Crystal & Symmetry & Functional & Remark & Mixing energy relative to Lu$_{2}$O$_{3}$ and La$_{2}$O$_{3}$ in the P$\bar{3}$m1 structure [meV per atom] \\
\hline
monoclinic La$_{3}$LuO$_{6}$ & Cm & MACE-MPA-0 (machine-learned potential) & doubtful: the cell and its end members may not have kept one structure & 37.19 \\
monoclinic LaLuO$_{3}$ & C2/m & HSE06 hybrid DFT & doubtful: the cell and its end members may not have kept one structure & 40.09 \\